| Crystal | Space group | Method | Remark | Magnetic moment per atom [μ_B/atom] |
|---|---|---|---|---|
| InNb | P4/nmm | DFT-r2SCAN | - | 0.00 |
| Pt$_{2}$RhSr$_{3}$ | P6$_{3}$/mcm | r²SCAN+rVV10 | the magnetic order is undecided | 0.06 |
| Au2BrF | Cmm2 | optB86b-vdW | - | 0.00 |
| Zr2O(PO4)2 | Cmce | DFT-r2SCAN | - | 0.00 |
| ZnNaSb | P4/nmm | DFT-r2SCAN | - | 0.00 |
| WTlO$_{3}$ | Pm$\bar{3}$m | DFT-PBEsol | - | 0.00 |
| VAl$_{3}$O$_{7}$ | R3 | DFT-r2SCAN | - | 0.00 |
| Pd2HgPb | Fm-3m | DFT-r2SCAN | - | 0.00 |
| AgK$_{2}$Cl$_{3}$ | Imm2 | r²SCAN+rVV10 | - | 0.00 |
| Ga$_{2}$Ti$_{2}$C | P6$_{3}$/mmc | DFT-PBEsol | - | 0.00 |
| AlBr$_{3}$ | Imm2 | r²SCAN+rVV10 | - | 0.00 |
| Pt$_{4}$IrCeSi | P4/mmm | DFT-r2SCAN | - | 0.00 |